DFT results

r2SCAN, averaged at 300 K gives antifluorite Rb2O in Fm-3m a mean hole mass of 4.33 mₑ. r²SCAN predicts that LiNbN2 in P63/mmc, #194 has a density of 5.00 g/cm³, an energy above competing phases of 74 meV/atom and a cohesive energy of 5.47 eV/atom. r²SCAN predicts that Nd2Zn3P4 in P63/mmc, #194 (remark: 4f moments left out) has a net moment of 0.00 μB/atom. HSE gives Ca(ClO2)2 in C2/m, #12 a calculated least direct gap of 4.28 eV.